{"compound": "KFeTc₂O₈", "space_group": "C2/m, No. 12", "method": "r2SCAN+U", "average net Bader charge per K atom [e]": 0.89, "average net Bader charge per Fe atom [e]": 1.64, "average net Bader charge per Tc atom [e]": 2.50, "average net Bader charge per O atom [e]": -0.94}
{"compound": "C₁₂H₁₆N₆O₂₀Zn", "space_group": "P1̄, No. 2", "method": "r2SCAN+rVV10", "average net Bader charge per Zn atom [e]": 1.45, "average net Bader charge per C atom [e]": 0.34, "average net Bader charge per O atom [e]": -0.79, "average net Bader charge per N atom [e]": 0.33, "average net Bader charge per H atom [e]": 0.52}
{"compound": "Sr₆PaO₈", "space_group": "Fm3̄m, No. 225", "method": "r2SCAN meta-GGA", "average net Bader charge per Sr atom [e]": 1.55, "average net Bader charge per Pa atom [e]": 2.52, "average net Bader charge per O atom [e]": -1.48}
{"compound": "Tl₃Mn₂Cl₂F₅", "space_group": "I4/mmm, No. 139", "method": "r2SCAN+U+rVV10", "average net Bader charge per Tl atom [e]": 0.81, "average net Bader charge per Mn atom [e]": 1.62, "average net Bader charge per Cl atom [e]": -0.72, "average net Bader charge per F atom [e]": -0.84}
{"compound": "ScIn2", "space_group": "Cmmm", "method": "r2SCAN meta-GGA", "average net Bader charge per Sc atom [e]": 1.35, "average net Bader charge per In atom [e]": -0.68}
{"compound": "Rh₂Pd", "space_group": "P3̄m1, No. 164", "method": "r2SCAN meta-GGA", "average net Bader charge per Rh atom [e]": 0.03, "average net Bader charge per Pd atom [e]": -0.06}
{"compound": "Sc₂Nb₄Sn₃C₃", "space_group": "C2/c, No. 15", "method": "r2SCAN meta-GGA", "average net Bader charge per Sc atom [e]": 1.56, "average net Bader charge per Nb atom [e]": 1.28, "average net Bader charge per Sn atom [e]": -0.79, "average net Bader charge per C atom [e]": -1.95}
{"compound": "NbRh₂Pt₆", "space_group": "C2/m, No. 12", "method": "r2SCAN meta-GGA", "average net Bader charge per Nb atom [e]": 1.67, "average net Bader charge per Rh atom [e]": -0.01, "average net Bader charge per Pt atom [e]": -0.28}
{"compound": "Cs₂NaTi₃F₁₂", "space_group": "R3̄m, No. 166", "method": "r2SCAN+U", "average net Bader charge per Cs atom [e]": 0.95, "average net Bader charge per Na atom [e]": 0.91, "average net Bader charge per Ti atom [e]": 2.20, "average net Bader charge per F atom [e]": -0.79}
{"compound": "K₃TlPa₂Se₆", "space_group": "C2/m, No. 12", "method": "r2SCAN+rVV10", "average net Bader charge per K atom [e]": 0.81, "average net Bader charge per Tl atom [e]": 0.50, "average net Bader charge per Pa atom [e]": 2.09, "average net Bader charge per Se atom [e]": -1.18}
{"compound": "Cs2RbFeCl6", "space_group": "Fm-3m", "method": "r2SCAN+U+rVV10", "average net Bader charge per Cs atom [e]": 0.89, "average net Bader charge per Rb atom [e]": 0.84, "average net Bader charge per Fe atom [e]": 1.71, "average net Bader charge per Cl atom [e]": -0.72}
{"compound": "Y₃Co₇Ni₂", "space_group": "R3̄m, No. 166", "method": "r2SCAN meta-GGA", "average net Bader charge per Y atom [e]": 1.55, "average net Bader charge per Co atom [e]": -0.52, "average net Bader charge per Ni atom [e]": -0.49}